DFT results

At the r2SCAN on HSE06 geometries level, C on O's site next to Sc on Hf's site in HfZrO4 (Pc) (polar orthorhombic phase, Hf and Zr in alternate (001) planes, charge 0, spin 1/2, on the O site with 2 Hf and 1 Zr at a mean 2.11 Å, about C1 symmetry, nucleus: O with 1 C at 1.39 Å, 1 Sc at 2.05 Å and 1 Zr at 2.12 Å, 1.39 Å from the atom with the most spin) (remark: this charge is never the stable one; in a test radical the isotropic part was over 25% off the all-electron value) shows a ¹⁷O isotropic hyperfine coupling constant of -27.8 MHz and a uniaxial hyperfine constant b of the oxygen-17 nucleus (A∥ = a + 2b) of -24.0 MHz.
According to r2SCAN on HSE06 geometries, the C–Mg complex (C_O–Mg_Hf) in baddeleyite-type hafnium dioxide (charge 0, spin 1, on the O site with 3 Hf at a mean 2.08 Å, about C1 symmetry, nucleus: O with 3 Hf at 2.13 to 2.18 Å and 1 Mg at 2.29 Å, 2.68 Å from the atom with the most spin) (remark: the ground state is unsure; in a test radical the isotropic part was over 25% off the all-electron value) has a ¹⁷O isotropic hyperfine coupling constant of -12.6 MHz and a uniaxial hyperfine constant b of the oxygen-17 nucleus (A∥ = a + 2b) of -2.85 MHz.
According to DD-PBE0 on HSE06 geometries, Ir on Al's site in alpha-Al2O3 (R-3c) (charge +1, spin 1/2, about C3 symmetry, nucleus: O with 4 Al at 1.81 to 1.98 Å, 3.82 Å from the atom with the most spin, mean of 3 alike) has a ¹⁷O isotropic hyperfine coupling constant of -1.44 MHz, a uniaxial hyperfine constant b of the oxygen-17 nucleus (A∥ = a + 2b) of -0.58 MHz, a nuclear quadrupole coupling constant of ¹⁷O of 2.28 MHz and a Voronoi spin population of the atom of 0.002 electrons.
At the HSE06 hybrid DFT level, the Cl–Nb complex (Cl_O–Nb_Zr) in monoclinic zirconium oxide (charge +1, spin 1/2, on the O site with 3 Zr at a mean 2.09 Å, about C1 symmetry, nucleus: O with 1 Nb at 2.12 Å and 3 Zr at 2.18 to 2.43 Å, 2.12 Å from the atom with the most spin) shows a ¹⁷O isotropic hyperfine coupling constant of 0.77 MHz, a uniaxial hyperfine constant b of the oxygen-17 nucleus (A∥ = a + 2b) of -2.85 MHz, a nuclear quadrupole coupling constant of ¹⁷O of 1.84 MHz, a nuclear quadrupole coupling asymmetry η of 0.74, a Voronoi spin population of the atom of 0.019 electrons and a PAW-sphere p spin population of the atom of 0.002 electrons.
At the HSE06 hybrid DFT level, Li on Ga's site in β-Ga2O3 (C2/m) (charge 0, spin 1, on the Ga site with 4 O at a mean 1.84 Å, about C1 symmetry, nucleus: O with 3 Ga at 1.85 to 2.00 Å, 4.93 Å from the atom with the most spin) shows a ¹⁷O isotropic hyperfine coupling constant of -15.3 MHz, a uniaxial hyperfine constant b of the oxygen-17 nucleus (A∥ = a + 2b) of -10.9 MHz, a nuclear quadrupole coupling constant of ¹⁷O of 3.53 MHz, a nuclear quadrupole coupling asymmetry η of 0.10, a Voronoi spin population of the atom of 0.123 electrons and a spin-up minus spin-down s occupation in the atom's PAW sphere of 0.005 electrons.
According to DD-PBE0 on HSE06 geometries, As on Si's site next to Sn on Si's site in alpha-quartz SiO2 (P3221) (charge 0, spin 1/2, about C1 symmetry, nucleus: O with 1 As at 1.74 Å and 1 Sn at 1.93 Å, 1.74 Å from the atom with the most spin) (remark: this charge is never the stable one) has a ¹⁷O isotropic hyperfine coupling constant of -10.0 MHz, a uniaxial hyperfine constant b of the oxygen-17 nucleus (A∥ = a + 2b) of -5.09 MHz, a nuclear quadrupole coupling constant of ¹⁷O of -8.03 MHz and a Voronoi spin population of the atom of 0.024 electrons.
At the DD-PBE0 on HSE06 geometries level, the Na–Ti complex (Na_Mg–Ti_Mg) in magnesia (charge -1, spin 1, about C2v symmetry, nucleus: O with 6 Mg at 2.10 to 2.11 Å, 4.72 Å from the atom with the most spin, mean of 4 alike) shows a ¹⁷O isotropic hyperfine coupling constant of -0.29 MHz, a uniaxial hyperfine constant b of the oxygen-17 nucleus (A∥ = a + 2b) of -0.12 MHz, a nuclear quadrupole coupling constant of ¹⁷O of 0.08 MHz and a Voronoi spin population of the atom of 0.001 electrons.
At the HSE06 hybrid DFT level, Rh on Ge's site in rutile GeO2 (P42/mnm) (charge +1, spin 1, about D2h symmetry, nucleus: O with 2 Ge at 1.89 to 1.95 Å and 1 Rh at 1.91 Å, 1.91 Å from the atom with the most spin, mean of 4 alike) shows a ¹⁷O isotropic hyperfine coupling constant of -8.11 MHz, a uniaxial hyperfine constant b of the oxygen-17 nucleus (A∥ = a + 2b) of -14.0 MHz, a nuclear quadrupole coupling constant of ¹⁷O of 5.38 MHz, a nuclear quadrupole coupling asymmetry η of 0.41, a Voronoi spin population of the atom of 0.153 electrons and a spin-up minus spin-down s occupation in the atom's PAW sphere of 0.003 electrons.